Calculated properties

Crystal	Symmetry	System	Theory	Remark	Result
titanium selenide (TiSe)	Pnma, No. 62	-	GFN1-xTB (tight binding)	-	density of states N(E) averaged over approximately EF ± 0.4 eV 3.296 states/eV per atom
Cs3GaP2	P21/c	Cd substituting for Ga (site 1 of 2), 1 in 8	r²SCAN	doubtful	substitution energy E_sub 1.38 eV
tungsten telluride (WTe2)	-	two-dimensional (2D) nanosheet	PBEsol	-	E_vac − E_VBM 4.75 eV
Mo-Ni-Pt-Ga compound Mo12NiPtGa2	Fm-3, No. 202	-	BEEF-vdW	-	density of states N(E) averaged over approximately EF ± 0.4 eV 0.775 states/eV per atom; mixing enthalpy with respect to Pm-3 Mo6PtGa and Pm-3 Mo6NiGa -0.959 meV per atom
Sr-Ag-In-Sn compound SrAgIn2Sn	I4mm, No. 107	(100) slab, 6.9 Å thin film	WC	doubtful	electron work function 3.81 eV
ordered Sn1.5GeSi0.5N4	R3m, No. 160	neutral Vac_N defect (site 3 of 4), pure-element reservoirs, 56-atom supercell	HSE06	doubtful: it includes the strain energy of another functional's geometry	ΔEf 2.34 eV
AuAlSeS	Cm, No. 8	-	PBEsol+D3(BJ)	-	formation energy from the elements -0.60 eV atom⁻¹
Au3Sb2	R-3m	As substituting for Sb, 1 in 14	HSE06	-	density of states N(E) averaged over approximately EF ± 0.4 eV 0.380 states/eV per atom